DFT results

WC run on InCsSe2 (space group I-4m2) finished: formation energy per atom = -1.0 eV per atom